Crystal  Case  Theory  Average lateral strain [%]
rhombohedral WS$_{2}$  -1.6% axial strain in the [11-20] direction  PBE+D3(BJ)  0.322